crystal; symmetry; case; method; result; lab value
NaSnP; R-3m, no. 166; -; r2SCAN+rVV10; energy of formation -0.4 eV/atom; -
K6Li3Al3Sb2As4; Ibam; -; r2SCAN+rVV10; energy of formation -0.7 eV/atom; -
LaSbS3; P21/c; -; r2SCAN+rVV10; "density 4.61 g/cm³; energy above competing phases 36 meV/atom; cohesive energy 4.64 eV/atom"; -
K8Na3GaAl4F24; Pm-3m, no. 221; -; derived from HSE06, and from the study of self-trapping (r2SCAN, with the carrier's self-interaction removed), with any spin-orbit correction; calculated band gap, with any spin-orbit shift, less the depth of the self-trapped hole's level 1.45 eV; -
In2Se3; I41/amd; -; r2SCAN+rVV10; "density 5.71 g/cm³; energy above competing phases -25 meV/atom; cohesive energy 3.35 eV/atom"; In2Se3 (phase not stated): density = 5.7 g/cm³, cohesive energy = 3.05 eV per atom (heats of formation)
Fe3NiAl4; P4/mmm; double counting: fixed, kelvin: 600; r2SCAN+DMFT at 600 K with a fixed double counting, paramagnetic; "paramagnet's gap by DMFT 0.0 eV; paramagnet's largest lasting local moment along one axis by DMFT 0.95 μB"; -
Sc6AsS3; P21/m, no. 11; -; r2SCAN; "shear modulus 49 GPa; Young's modulus 125 GPa"; -
Fe7O9F3; R3, no. 146; -; r2SCAN+U; energy of formation -1.8 eV/atom; -
SbB3N3F3; P21; -; r2SCAN+rVV10; energy of formation -1.8 eV/atom; -
Ni11Ir24Sb; Pmmm; -; r2SCAN; "shear modulus 150 GPa; Young's modulus 388 GPa"; -
Sc4GeN3; P63/mmc, no. 194; -; r2SCAN; volume 13 Å³/atom; -
Ag2TiTeO6; R3, no. 146; -; r2SCAN; "density 6.15 g/cm³; energy above competing phases -3 meV/atom; cohesive energy 4.45 eV/atom"; -